{"compound": "KAsO3", "space_group": "P212121", "method": "r²SCAN", "net magnetic moment μ [μB per atom]": 0.00}
{"compound": "GdLiS2", "space_group": "I4_1/amd", "method": "r²SCAN", "largest local moment [μB]": 6.96, "volume magnetization μ0M [T]": 0.00, "energy change from FM to the most stable non-FM ordering [meV per magnetic atom]": -3}
{"compound": "NaAl3P2Se2", "space_group": "P-4m2", "method": "r²SCAN+rVV10", "E_f [eV/atom]": -0.94}
{"compound": "VCoBa3LiO8", "space_group": "P3m1", "system": "transition: Néel", "method": "r²SCAN fit to orders", "Curie–Weiss temperature ΘCW from exchange parameters fitted to magnetic orderings [K]": -110}
{"compound": "Mo5Cs3S10F3", "space_group": "P-1", "method": "r²SCAN+rVV10", "atomic volume [Å³/atom]": 21.1}
{"compound": "As2S3", "space_group": "P6_3cm", "method": "r²SCAN+rVV10", "E_f [eV/atom]": -0.15, "experiment": "As2S3 (phase not stated): formation enthalpy -20 kcal/mol (298 K)"}
{"compound": "Li3AsO4", "space_group": "I-42m", "method": "r²SCAN", "mass per unit volume [g/cm³]": 3.20, "decomposition energy (negative if stable) [meV per atom]": 18, "E_coh [eV/atom]": 4.44, "experiment": "Li3AsO4 (orthorhombic, Pnma): density 3.07 g/cm³"}
{"compound": "Ra2LuSbO6", "space_group": "Fm-3m", "method": "r²SCAN", "E_f [eV/atom]": -2.87}
{"compound": "PtLaH5", "space_group": "Amm2", "method": "PBEsol, harmonic", "minimum PBEsol ω_opt at Γ (< 0 if imaginary) [1/cm]": -52, "highest Γ-point phonon frequency without LO-TO splitting (PBEsol) [1/cm]": 2112, "lowest cell-doubling zone-boundary phonon frequency from PBEsol (imaginary frequencies given as negative) [1/cm]": -295, "PBEsol minimum phonon frequency ω_min (negative if imaginary, otherwise set to 0) [1/cm]": -295, "maximum phonon frequency (PBEsol) [1/cm]": 2115}
{"compound": "VTl3O4", "space_group": "Ama2", "method": "HSE06", "calculated band gap [eV]": 3.19}
{"compound": "Al2B2P2O11", "space_group": "Imm2", "method": "r²SCAN", "mass per unit volume [g/cm³]": 1.57, "decomposition energy (negative if stable) [meV per atom]": 75, "E_coh [eV/atom]": 6.08}
{"compound": "1T-HfTe2", "method": "r²SCAN+rVV10", "E_f [eV/atom]": -0.98}
{"compound": "SrNa2Se2", "space_group": "P-3m1", "method": "r²SCAN+rVV10", "calculated band gap [eV]": 3.02}
{"compound": "AlRbSb2", "space_group": "P2_1", "method": "r²SCAN+rVV10", "net magnetic moment μ [μB per atom]": 0.00}
{"compound": "UIrCP", "space_group": "P4/nmm", "method": "r²SCAN", "net magnetic moment μ [μB per atom]": 0.00}
{"compound": "Rb2PdAu2C4N4", "space_group": "P-1", "method": "HSE06", "calculated band gap [eV]": 3.55}
{"compound": "NaBrF4", "space_group": "I4/mcm", "method": "r²SCAN", "mass per unit volume [g/cm³]": 3.50, "decomposition energy (negative if stable) [meV per atom]": -80, "E_coh [eV/atom]": 2.66}
{"compound": "Ga-jadeite (GaNaSi2O6)", "method": "r²SCAN", "mass per unit volume [g/cm³]": 3.89, "decomposition energy (negative if stable) [meV per atom]": -20, "E_coh [eV/atom]": 5.72}
{"compound": "NiSi3P4", "space_group": "I-42m", "method": "PBE", "mass per unit volume [g/cm³]": 3.13, "decomposition energy (negative if stable) [meV per atom]": -6, "E_coh [eV/atom]": 4.31}
{"compound": "CoPa2O6", "space_group": "Pbcn", "method": "r²SCAN+U", "E_f [eV/atom]": -3.38}
{"compound": "SrBe2P2O8", "space_group": "P-3", "method": "DD-r²SCANH with spin-orbit coupling", "excess of the smallest direct bandgap over the fundamental bandgap at the DD-r2SCANH level [eV]": 0.29}
{"compound": "Sr2PI2", "space_group": "C2/m", "method": "HSE06", "calculated smallest direct band-gap energy Eg,dir [eV]": 1.78}
{"compound": "VMn2S3", "space_group": "P6_3/mcm", "method": "r²SCAN", "mass per unit volume [g/cm³]": 4.26, "decomposition energy (negative if stable) [meV per atom]": 32, "E_coh [eV/atom]": 4.49}
{"compound": "In2NiMg", "space_group": "Cmcm", "method": "r²SCAN", "E_f [eV/atom]": -0.18}
{"compound": "AuFeF6", "space_group": "Fm-3m", "method": "r²SCAN+U", "largest local moment [μB]": 3.94, "volume magnetization μ0M [T]": 0.27, "energy change from FM to the most stable non-FM ordering [meV per magnetic atom]": 117}
{"compound": "UB4", "space_group": "P4/mbm", "method": "PBEsol with Hubbard-I f levels", "calculated Hubbard-I band gap, where it vanishes or is determined by a 4f level [eV]": 0.0}
{"compound": "ReK2I6", "space_group": "P2_1/c", "method": "r²SCAN+rVV10", "mass per unit volume [g/cm³]": 4.95, "decomposition energy (negative if stable) [meV per atom]": -7, "E_coh [eV/atom]": 2.86}
{"compound": "FeSr2SbO6", "space_group": "C2/m", "method": "r²SCAN", "mass per unit volume [g/cm³]": 5.98, "decomposition energy (negative if stable) [meV per atom]": -29, "E_coh [eV/atom]": 5.17}
{"compound": "SnAgBa", "space_group": "P6_3/mmc", "system": "spin-unpolarized", "method": "r²SCAN", "atomic volume [Å³/atom]": 33.0}
{"compound": "CuZn2InSe4", "space_group": "I-42m", "method": "r²SCAN", "atomic volume [Å³/atom]": 23.6}
{"compound": "LiScTe2", "space_group": "R-3m", "method": "r²SCAN+rVV10", "net magnetic moment μ [μB per atom]": 0.00}
{"compound": "V3LiO4", "space_group": "I4/mmm", "method": "r²SCAN+rVV10", "net magnetic moment μ [μB per atom]": 0.00}